Computed values

Compound & Space group & System & Theory & Remark & Result \\
\hline
gas-phase dissociative electron attachment e⁻ + As(OMe) → As⁻ + OCH3 & - & - & r2SCAN-D4//ωB97X-D3(BJ) & not checked against measurements & thermodynamic threshold energy at 0 K 1.80 eV \\
CH3F adsorbed on the Ir(211) surface & - & - & RPBE//rev-vdW-DF2 & the same calculation in rev-vdW-DF2 missed its lab check & adsorption energy E_ads (negative = bound) 0.09 eV; formation energy (gas-phase references: CH4, HF, H2) 1.30 eV \\
gas-phase ion-pair formation e⁻ + SiMe2(OtBu) → SiMe(OtBu)⁺ + CH3⁻ + e⁻ & - & - & B2GP-PLYP-D3(BJ)//ωB97X-D3(BJ) & not checked against measurements & thermodynamic threshold energy at 0 K 9.71 eV \\
the gas-phase dissociative electron attachment e⁻ + TiCpBr2 → TiCpBr⁻ + Br & - & - & r2SCAN-D4//ωB97X-D3(BJ) & not checked against measurements; a ground state's spin is unsure & thermodynamic threshold energy at 0 K 3.14 eV \\
methyl-functionalized amorphous SiO2 (model of SiOCH) with 2.8 Si-CH3/nm² and 1.4 OH/nm² & - & reaction Ru(dmbd)(CO)3 → Ru(dmbd)(CO)2* + CO (Ru(dmbd)(CO)3 = tricarbonyl(2,3-dimethylbutadiene)ruthenium) at a full inhibitor layer of acetic acid (bound by AcOH + OH* → C2H3O2* + H2O; 0.7 per nm²), supercell area 1.45 nm², p_gas = 10 Pa & transition-state theory on r2SCAN+rVV10 & not checked against measurements; an unconfirmed saddle; one patch of a glass that a learned potential made; the slab may have a lower form; with estimated vibrations & Arrhenius activation energy for reaction from the adsorbed state (250 °C) 1.62 eV; log10 of the frequency factor for reaction of the adsorbed molecule in s⁻¹ at 250 °C 13.0; log10 of the first-order rate constant for reaction of the adsorbed species, in s⁻¹, at 250 °C -2.6; log k_b (base 10, backward reaction, s⁻¹) at 250 °C 11.4; log10 of the fraction of impinging molecules that react at 250 °C -16.4 \\
thermal molybdenum ALD on Mo(110) with allyl(cyclopentadienyl)molybdenum dicarbonyl followed by CH3OH & - & doses: 10 Pa for 2 s then 100 Pa for 10 s, with 5 s purges & a mean-field microkinetic model on r2SCAN+rVV10//rev-vdW-DF2 (worse than guessing on published processes) & this model missed its lab check; the precursor already loosens a ligand as it lands; the model has no sink for the precursor's carbon, so any that stays limits growth; no growth of Mo, with solid C favoured; that may be false, as this functional puts deposition too far uphill; not yet steady & net Mo loading per cycle at T = 100 °C 0.00 atoms/nm² \\
the gas-phase dissociative ionization e⁻ + RhH(PF3)3 → Rh(PF3)3⁺ + H + 2 e⁻ & - & - & B2GP-PLYP-D3(BJ)//ωB97X-D3(BJ) & not checked against measurements & thermodynamic threshold energy at 0 K 10.56 eV \\
Ge & - & substitutional P, +1 charge state, 1 × 10²⁰ defects per cm³, at 300 K within the relaxation time approximation, excluding scattering by free carriers & r2SCAN + T-matrix and Boltzmann transport & this method missed its lab check on dopants that give free carriers & frequency up to which the spectral thermal conductivity integrates to 50% of κ_lat 1.4 THz; phonon mean free path Λ corresponding to a normalized cumulative thermal conductivity of 50% 460 nm \\
amorphous In-Ga-Zn-O (In:Ga:Zn = 1:3:2) & - & In atom (bonded to 5 O; 3.95 Å from the defect) at interstitial H (charge +1; as a hydroxyl; nearest metals Zn at 2.4 Å, Zn at 2.5 Å, Ga at 2.6 Å, Zn at 2.7 Å and In at 2.7 Å) & r2SCAN & not checked against measurements; a learned potential made the glass; without the cell's charged background, about 0.2 eV higher per unit of positive charge; with the core hole its sign may differ & initial-state In 1s core-level binding energy shift relative to the In average in the defect-free film -0.42 eV; In 1s BE shift (initial state only, same atom, defective minus pristine) 0.15 eV \\
hydroxylated α-Al2O3(0001), with 15.3 bridging OH per nm² & - & reaction O-H* + InMe3 → O-InMe2* + CH4 (first ligand exchange), 1.37 nm² cell & rev-vdW-DF2//r2SCAN+rVV10 & r2SCAN+rVV10 missed its lab check on barriers & activation barrier from the adsorbed state 1.03 eV; transition-state energy relative to the separated reactants -0.03 eV; reverse reaction barrier relative to the adsorbed product state 1.50 eV \\
NiAl & Pm-3m & P trapped at a vacancy of Al, P next to 8 Ni and 6 Al & r2SCAN & rough, from a coarse k-mesh & relaxation volume -1.7 Å^3 \\
monoclinic (P21/c) HfO2 with Y on 6.25% of the cation sites and Nb on 6.25% of the cation sites & - & clamped to the polar phase's (001) plane at 0% biaxial strain, in its own lowest orientation, one quasi-random Hf28Y2Nb2O64 cell & PBEsol & not checked against measurements & minimum pseudocubic lattice parameter 5.029 Å; median of the three pseudocubic lattice parameters 5.236 Å; max(a_pc, b_pc, c_pc) 5.268 Å \\
solid Mo(C4H7)(C5H5)(CO)2 (C4H7 has SMILES C=C([CH2-])C) & - & molecular crystal, space group P21/c, Z = 4 in the primitive cell, hypothetical structure based on the Cr analogue & rev-vdW-DF2 & - & mass density 1.729 g/cm^3; lattice parameter (unique axis) 9.321 Å \\
gas-phase dissociative ionization e⁻ + Sn(O)Me → SnO + CH3⁺ + 2 e⁻ & - & - & PBE0-D3(BJ)//ωB97X-D3(BJ) & not checked against measurements & thermodynamic threshold energy at 0 K 10.72 eV \\
a-In-Ga-O (cation ratio In:Ga = 1:2) & - & O atom (bonded to 3 Ga at 1.88 to 1.92 Å), pristine structure from quench run 2 & HSE06 on r2SCAN geometries & such values missed their lab check; a learned potential made the glass & nuclear quadrupole coupling constant C_Q of ¹⁷O 6.27 MHz \\
an intermediate of the gas-phase oxidative addition Ru(Me-amd)2(CO) + H2 → RuH2(Me-amd)2(CO) & - & singlet, with both the old and the new bonds; Me-amd: N,N'-dimethylacetamidinate & PBE0-D3(BJ)//ωB97X-D3(BJ) & not checked against measurements & enthalpy at 298 K with respect to the infinitely separated reactants -61.2 kJ mol⁻¹ \\